DFT results

crystal & case & theory & remark & result \\
\hline
one Hf atom on free-standing monolayer 1H-WSe2 with O in place of one Se of the upper face & where it lands from above & r2SCAN+rVV10 & this method missed its lab check & z − z$_{mid}$, with z$_{mid}$ the mid-plane of the sheet 2.17 Å \\
one Ca atom on free-standing monolayer 1T-HfS2 with one S vacancy in the upper face & where it lands from below & r2SCAN+rVV10 & this method missed its lab check & z − z$_{mid}$, with z$_{mid}$ the mid-plane of the sheet -2.94 Å \\
single Zr atom on freestanding 1H-WS$_2$ monolayer with two adjacent S vacancies in the top S layer & at the transition state for passing through & r2SCAN+rVV10 & - & z − z$_{mid}$, with z$_{mid}$ the mid-plane of the sheet 0.45 Å; Bader charge on the Zr atom 1.32 e; local magnetic moment on the Zr atom from Hirshfeld partitioning 0.00 μ_B; total magnetic moment 0.0 μ_B; r$_{min}$(Zr–S) 2.50 Å; r$_{min}$(Zr–W) 2.54 Å \\
single Nb atom on freestanding 1H-WS$_2$ monolayer with two adjacent S vacancies in the top S layer & at the transition state for passing through & r2SCAN+rVV10 & - & z − z$_{mid}$, with z$_{mid}$ the mid-plane of the sheet -2.23 Å; Bader charge on the Nb atom 1.22 e; local magnetic moment on the Nb atom from Hirshfeld partitioning 0.67 μ_B; total magnetic moment 1 μ_B; r$_{min}$(Nb–S) 2.21 Å; r$_{min}$(Nb–W) 2.73 Å \\